Computed values

tetragonal Ag2Ba2SeTeF2 in P4mm (-1.5% (100) biaxial strain) was studied in HSE06, where its calculated smallest direct gap equals 2.194 eV, its energy relative to the unstrained cell equals 3.019 meV/atom and its mean in-plane stress, positive in tension equals -1.371 GPa.